1. InAsTe3 in P21/m, electrons: r2SCAN + spin-orbit coupling (remark: The undoped crystal's own electrons and holes change the coefficient by 10 μV/K or more up to 10¹⁹ per cm³ at 300 K, up to 10²⁰ at 600 K and up to 10²⁰ at 900 K, and the second set's often at heavier doping and lower temperature too. Those values, of which some even have their sign reversed, hang on the overlap, and on giving electrons and holes the same relaxation time. r2SCAN can close a real gap. HSE06 gives these bands a gap of 0.09 eV) 600 K Seebeck coefficient when doped to 1e+18 carriers per cubic centimeter -32 μV K⁻¹, 600 K Seebeck coefficient when doped to 1e+19 carriers per cubic centimeter -42 μV K⁻¹, 600 K Seebeck coefficient when doped to 1e+20 carriers per cubic centimeter -94 μV K⁻¹
2. orthorhombic Li₂S in Pnma: r²SCAN highest phonon frequency ω_max 499 1/cm, highest zone-center longitudinal optical phonon frequency 499 1/cm, mean vibrational frequency 281 1/cm, Debye temperature from the mean phonon frequency 539 K, widest gap in the phonon density of states 7 1/cm, ZPE 52.3 meV per atom
3. orthorhombic Sr₂MgBi₂ in Cmc2₁, temperature: 300 K: r2SCAN+rVV10 κ_ph 1.5 W/mK, phonon thermal conductivity of the isotopically pure crystal 1.5 W/mK, phonon thermal conductivity for a grain size of 100 nm 1.1 W/mK, lattice contribution to the thermal diffusivity 1.4 mm²/s, ρc_v 1.14 MJ/(m³ K), heat-capacity-weighted anharmonic phonon linewidth as a percentage of frequency 1.9
4. rhombohedral Sr₃SmRhO₆ in R3̄c: r²SCAN highest longitudinal-optic (LO) polar mode frequency 585 1/cm
5. orthorhombic Mg₃V₂O₈ in Cmce, inner-shell 2p3/2 electrons of V atoms: HSE06 E_B measured from E_VBM 514.23 eV
6. Ca2GeO4 in P21/c, at 300 K: r²SCAN κ_ph 2.2 W/mK, phonon thermal conductivity of the isotopically pure crystal 2.2 W/mK, phonon thermal conductivity for a grain size of 100 nm 2.0 W/mK, lattice contribution to the thermal diffusivity 0.89 mm²/s, ρc_v 2.48 MJ/(m³ K), heat-capacity-weighted anharmonic phonon linewidth as a percentage of frequency 3.9; vs expt.: Ca2GeO4 (cunyite, Pnma): thermal conductivity 0.03 W/(cm K) (298 K, Cr4+-doped laser crystal)
7. cubic Ca₆HfS₈ in Fm3̄m, mobile holes (h⁺): HSE06 + spin-orbit coupling peak relaxation-time-normalized power factor at room temperature with S at least 100 μV K⁻¹ in absolute value 7.6 ×10¹⁰ W/(m K² s)
8. orthorhombic Al₂SnO₄F₂ in Pnma, temperature: 300 K: r²SCAN κ_ph 8.4 W/mK, phonon thermal conductivity of the isotopically pure crystal 8.6 W/mK, phonon thermal conductivity for a grain size of 100 nm 5.5 W/mK, lattice contribution to the thermal diffusivity 3.2 mm²/s, ρc_v 2.63 MJ/(m³ K), heat-capacity-weighted anharmonic phonon linewidth as a percentage of frequency 1.2
9. tetragonal Ag₂BeSnS₄ in I4̄, electron transport: HSE06 + spin-orbit coupling 300 K Seebeck coefficient when doped to 1e+18 carriers per cubic centimeter -306 μV K⁻¹, 300 K Seebeck coefficient when doped to 1e+19 carriers per cubic centimeter -131 μV K⁻¹, 300 K Seebeck coefficient when doped to 1e+20 carriers per cubic centimeter -36 μV K⁻¹
10. orthorhombic Sr₄MnTiO₈ in Cmmm, temperature: 600 K: r2SCAN+U cubic anharmonic force as a percentage of the harmonic force at classical thermal displacements 18, percentage contribution of four-phonon processes to the scattering of heat-carrying phonons 12, coherences' conductivity κ_C as a percentage of total lattice thermal conductivity 16
11. orthorhombic SrMgF₄ in Cmc2₁: r²SCAN optical permittivity ε_opt 2.10, ionic part of the relative permittivity 8.12, refractive index n 1.45, birefringence 0.024, below-bandgap Fresnel reflectance 0.033, electronic part of the polarisability (α_el) 5.09 Å³ per formula unit
12. trigonal K₂TiF₆ in P3̄m1: r²SCAN isochoric specific heat capacity (298 K) 0.800 J/g·K
13. Ho2CdS4 in Fd-3m, at 600 K: r2SCAN+rVV10 median phonon mean free path for heat conduction 58 nm, thermal-conductivity-weighted median phonon group velocity 2.0 km s⁻¹, κ-weighted median phonon relaxation time 33 ps
14. monoclinic Ca₅MgS₆ in C2/m: r²SCAN optical permittivity ε_opt 4.66, ionic part of the relative permittivity 7.94, refractive index n 2.16, birefringence 0.001, below-bandgap Fresnel reflectance 0.135, electronic part of the polarisability (α_el) 35.0 Å³ per formula unit
15. monoclinic AgCuGeSe₃ in Cc: r²SCAN (remark: may be too low, without LO-TO splitting) highest phonon frequency ω_max 289 1/cm
16. Pb4Zr3TiO12 in Pm, electrons: r2SCAN + spin-orbit coupling 900 K Seebeck coefficient when doped to 1e+18 carriers per cubic centimeter -713 μV K⁻¹, 900 K Seebeck coefficient when doped to 1e+19 carriers per cubic centimeter -516 μV K⁻¹, 900 K Seebeck coefficient when doped to 1e+20 carriers per cubic centimeter -324 μV K⁻¹, 900 K Seebeck coefficient when doped to 1e+21 carriers per cubic centimeter -152 μV K⁻¹